crystal & symmetry & system & method & remark & result \\
\hline
HfSn4S3Se7 & P3m1 & neutral S on the Se site (S(Se)) (site 3 of 7), 45-atom cell & rVV10 & - & calculated widest gap near the Fermi level 0.213 eV; calculated gap between filled and empty levels 0.213 eV \\
CdSiSb2 & I-42d & (110) surface, 6.7 Å film & DFT (r2SCAN) & - & electron affinity 4.7 eV \\
Sr3RhIn3Sn2 & P-62m & (10-10) facet, 6.7 Å film & hybrid DFT (HSE06) & - & work function 3.5 eV \\
BaAgHgGa3 & P63/mmc & - & PET-MAD-S 1.6 (machine-learned potential) & - & shear modulus (Hill average) 18.82 GPa; Young's modulus (Hill average) 50.29 GPa; highest zone-centre vibration of the computed cell 170.4 cm⁻¹; energy of mixing from BaAg2Ga3 and BaHg2Ga3 in the P6/mmm structure 2.264 meV/atom; Poisson's ratio (Hill average) 0.336; longitudinal speed of sound in a polycrystal 3.105 km/s \\
MnFe2Co & P-6m2 & - & DFT (PBEsol) & - & volume 10 Å³/atom \\
AgZnAsO4 & I-4 & - & DFT (PBEsol) & - & shear modulus (Hill average) 15.75 GPa; Young's modulus (Hill average) 42.57 GPa; elastic constant C11 80.01 GPa; elastic constant C12 60.41 GPa; elastic constant C13 39.36 GPa \\
Ni2CuAl4 & R-3m & (11-20) surface, 10.1 Å film & r2SCAN-L & doubtful: it includes the strain energy of another functional's geometry & surface energy 1.4 J/m2 \\
TiMnSe4 & C2/m & - & vdW-DF & - & density of states within about 0.2 eV of the Fermi level 0.343 states/eV per atom; spin polarisation near the Fermi level 30.95 %; largest spin moment on one atom 2.985 μB \\
NbPt2 & - & (110) thin film, about 10 Å thick, with Ti for the outermost Nb & DFT-LDA & - & work function 4.7 eV \\
1T-PtSe2 & - & substitutional Fe impurity at the Pt site (Fe(Pt)), 1 in 9 & DFT-LDA & - & density of states within about 0.4 eV of the Fermi level 0.338 states/eV per atom; spin polarisation near the Fermi level -27.40 %; net spin moment of the cell 0.920 μB; largest spin moment on one atom 0.942 μB \\
SrIn5 & Cmmm & (100) facet, 4.7 Å film & DFT (PBEsol) & - & surface energy 0.6 J/m2 \\
chalcopyrite ZnSnP2 & - & substitutional Cr impurity at the Sn site (Cr(Sn)), 1 in 8 & PBEsol+DMFT & - & largest lasting moment of a d shell in the paramagnet 2.552 μB; largest instantaneous moment of a d shell 2.954 μB \\